MgCdZn6O8 in Pm, #6 | r2SCAN | electron effective mass m* 0.20 m₀
InGaSe2 in R3m, #160 | revPBE+D3(BJ) | electron effective mass m* 0.08 m₀